DFT results

Crystal & Space group & System & Theory & Remark & Result \\
\hline
OsHfGe & P$\bar{6}$2m, no. 189 & r2SCAN-optimized geometry & LAK & - & product ρλ of resistivity and mean free path (constant mean free path, along a) 39.1 ×10⁻¹⁶ Ω m²; product ρλ of resistivity and mean free path (constant mean free path, along c) 7.38 ×10⁻¹⁶ Ω m²; product ρλ of resistivity and mean free path (constant mean free path, from the conductivity's mean over directions) 16.1 ×10⁻¹⁶ Ω m² \\
diniobium carbide & P$\bar{3}$m1, no. 164 & r2SCAN-optimized geometry & DFT-r2SCAN & the lattice has imaginary phonons at 295 K in one or more functionals & product ρλ of resistivity and mean free path (constant mean free path, along a) 26.4 ×10⁻¹⁶ Ω m²; product ρλ of resistivity and mean free path (constant mean free path, along c) 23.0 ×10⁻¹⁶ Ω m²; product ρλ of resistivity and mean free path (constant mean free path, from the conductivity's mean over directions) 25.2 ×10⁻¹⁶ Ω m² \\
AlScCu$_2$ & Fm$\bar{3}$m, no. 225 & - & DFT-r2SCAN & not checked against measurements & product ρλ of resistivity and mean free path (constant mean free path) 12.4 ×10⁻¹⁶ Ω m² \\
calcium & Im$\bar{3}$m, no. 229 & - & DFT-r2SCAN & not checked against measurements; the lattice has imaginary phonons at 295 K in one or more functionals & product ρλ of resistivity and mean free path (constant mean free path) 11.0 ×10⁻¹⁶ Ω m² \\
ZrSb2 & Pnnm & r2SCAN structure, axes c < a < b & DFT-PBEsol & - & product ρλ of resistivity and mean free path (constant mean free path, along a) 127 ×10⁻¹⁶ Ω m²; product ρλ of resistivity and mean free path (constant mean free path, along b) 50.7 ×10⁻¹⁶ Ω m²; product ρλ of resistivity and mean free path (constant mean free path, along c) 75.2 ×10⁻¹⁶ Ω m²; product ρλ of resistivity and mean free path (constant mean free path, from the conductivity's mean over directions) 73.4 ×10⁻¹⁶ Ω m² \\
B2 RhAl & Pm-3m & - & TASK & not checked against measurements & product ρλ of resistivity and mean free path (constant mean free path) 16.8 ×10⁻¹⁶ Ω m² \\
η-Ni$_2$Nb$_3$Si & - & r2SCAN-optimized geometry & DFT-HSE06 & - & product ρλ of resistivity and mean free path (constant mean free path) 33.4 ×10⁻¹⁶ Ω m² \\
B2 ScIr & Pm-3m & r2SCAN structure & DFT-r2SCAN & - & product ρλ of resistivity and mean free path (constant mean free path) 29.7 ×10⁻¹⁶ Ω m² \\
TaNi2Te3 & P21/m & r2SCAN structure, axes b < a < c & DFT-r2SCAN & without dispersion, so weakly bound layers or chains may lie too far apart & product ρλ of resistivity and mean free path (constant mean free path, from the conductivity's mean over directions) 45.9 ×10⁻¹⁶ Ω m² \\
RuTaP & Pnma, no. 62 & structure optimized with r2SCAN, axes chosen so that c > a > b & DFT-r2SCAN & - & product ρλ of resistivity and mean free path (constant mean free path, along a) 36.2 ×10⁻¹⁶ Ω m²; product ρλ of resistivity and mean free path (constant mean free path, along b) 32.2 ×10⁻¹⁶ Ω m²; product ρλ of resistivity and mean free path (constant mean free path, along c) 64.4 ×10⁻¹⁶ Ω m²; product ρλ of resistivity and mean free path (constant mean free path, from the conductivity's mean over directions) 40.4 ×10⁻¹⁶ Ω m² \\
Ga$_3$Ni$_5$ & Cmmm, no. 65 & in the setting with a < b & DFT-PBEsol & not checked against measurements & product ρλ of resistivity and mean free path (constant mean free path, along a) 11.2 ×10⁻¹⁶ Ω m²; product ρλ of resistivity and mean free path (constant mean free path, along b) 15.9 ×10⁻¹⁶ Ω m²; product ρλ of resistivity and mean free path (constant mean free path, along c) 12.4 ×10⁻¹⁶ Ω m²; product ρλ of resistivity and mean free path (constant mean free path, averaged over directions) 12.9 ×10⁻¹⁶ Ω m² \\
hexagonal vanadium disilicide & - & - & DFT-HSE06 & not checked against measurements & product ρλ of resistivity and mean free path (constant mean free path, along a) 21.0 ×10⁻¹⁶ Ω m²; product ρλ of resistivity and mean free path (constant mean free path, along c) 19.4 ×10⁻¹⁶ Ω m²; product ρλ of resistivity and mean free path (constant mean free path, averaged over directions) 20.5 ×10⁻¹⁶ Ω m² \\
Rh$_3$LaSi$_2$ & P6/mmm, no. 191 & - & RPBE & not checked against measurements; the lattice has imaginary phonons at 295 K in one or more functionals & product ρλ of resistivity and mean free path (constant mean free path, along a) 42.4 ×10⁻¹⁶ Ω m²; product ρλ of resistivity and mean free path (constant mean free path, along c) 8.29 ×10⁻¹⁶ Ω m²; product ρλ of resistivity and mean free path (constant mean free path, averaged over directions) 17.9 ×10⁻¹⁶ Ω m² \\
CaPt5 & P6/mmm & r2SCAN structure & DFT-HSE06 & - & product ρλ of resistivity and mean free path (constant mean free path, along a) 14.1 ×10⁻¹⁶ Ω m²; product ρλ of resistivity and mean free path (constant mean free path, along c) 8.26 ×10⁻¹⁶ Ω m²; product ρλ of resistivity and mean free path (constant mean free path, from the conductivity's mean over directions) 11.4 ×10⁻¹⁶ Ω m² \\
LaNiSb & P63/mmc & r2SCAN structure & DFT-r2SCAN & - & product ρλ of resistivity and mean free path (constant mean free path, along a) 31.8 ×10⁻¹⁶ Ω m²; product ρλ of resistivity and mean free path (constant mean free path, along c) 78.4 ×10⁻¹⁶ Ω m²; product ρλ of resistivity and mean free path (constant mean free path, from the conductivity's mean over directions) 39.6 ×10⁻¹⁶ Ω m² \\
CaCu2Ge2 & I4/mmm & - & TASK & not checked against measurements & product ρλ of resistivity and mean free path (constant mean free path, along a) 14.7 ×10⁻¹⁶ Ω m²; product ρλ of resistivity and mean free path (constant mean free path, along c) 9.95 ×10⁻¹⁶ Ω m²; product ρλ of resistivity and mean free path (constant mean free path, averaged over directions) 12.7 ×10⁻¹⁶ Ω m² \\